[RPBE] NaSrIn₃P₄ in P-43m, cadmium at the sodium position, sublattice concentration 1/4 (remark: doubtful: it includes the strain energy of another functional's geometry): substitution energy E_sub = 0.48 eV
[PBEsol] In in I4/mmm, (101) surface, 8.3 Å film (remark: doubtful: it includes the strain energy of another functional's geometry): surface energy = 0.43 J m⁻² [measured: In (I4/mmm): mean surface energy 0.63 J/m² (generally measured just below the melting point)]
[PBE] RuNi₂Si₆ in Immm: length of lattice vector a = 3.846 Å, lattice parameter b = 5.578 Å, lattice parameter c = 11.69 Å, volumetric mass density = 5.122 g cm⁻³, avg. NN distance rNN = 2.367 Å, shortest interatomic distance = 2.354 Å
[PBEsol] MoP in P-6m2: formation energy = -0.76 eV atom⁻¹
[r2SCAN] MoRu(11-20) surface in P-6m2, t_film = 5.5 Å: N(E) within ~0.2 eV of EF = 1.098 states/eV per atom
[PBEsol] W₃Au in Fm-3m: N(E) within ~0.4 eV of EF = 1.015 states/eV per atom
[PBE] R8 Ge(11-20) surface in R-3, 12.3 Å slab, dangling bonds saturated with H: calculated band gap = 0.36 eV
[PBEsol] GaAl₂As₂P(11-20) surface in P3m1, t_film = 7.9 Å: E_vac − E_VBM = 5.36 eV
[SevenNet-l3i5 (machine-learned potential)] LaZnPO in P4/nmm, bismuth at the zinc position, (001) biaxial strain ε∥ = -2.4% (ordered-cell indexing), 1 of 8 sublattice sites: substitution energy E_sub = 3.38 eV
[LDA] YLuSc₂O₆ in R3: conduction-band effective mass = 1.45 m0
[PBE] Y2LuScO6 in P3m1, F substituting for O (next to 1 Lu and 3 Y), 1 in 18: length of lattice vector a = 3.588 Å, lattice parameter c = 11.63 Å, avg. dopant–NN distance (4 neighbors) = 2.327 Å, relative change in volume per atom = 1.166 %
[LDA] hcp Ti(0001) surface, t_film = 15.8 Å: N(E) within ~0.2 eV of EF = 1.343 states/eV per atom
[PBEsol] Nb6AsP5 in C2, W substituting for Nb (site 4 of 4), 1 in 30 (remark: doubtful: it includes the strain energy of another functional's geometry): substitution energy E_sub = 1.03 eV
[PBE] ordered Sc₀.₆Al₀.₄N in C2/m, carbon at the nitrogen position (next to 4 Al and 2 Sc), sublattice concentration 1/15 (remark: doubtful: the moment doesn't fit the electron count, so bands are partly filled on this k-mesh): net spin magnetization integrated over the cell = 0.778 μB, largest local magnetic moment (spin contribution) = 0.323 μB
[SevenNet-0 (machine-learned potential)] InTe(010) surface in C2/m, t_film = 8.9 Å: surface energy = -0.03 J m⁻²
[PBE+D3(BJ)] Nb3Cl8 in P-3m1: length of lattice vector a = 6.715 Å, lattice parameter c = 12.16 Å, volumetric mass density = 3.932 g cm⁻³, avg. NN distance rNN = 2.472 Å, average layer spacing d_avg = 6.080 Å [measured: a = 6.744, c = 12.268 Å (hexagonal), density 3.87 g/cm³ (single crystal, X-ray density, Weissenberg X-ray diffraction)]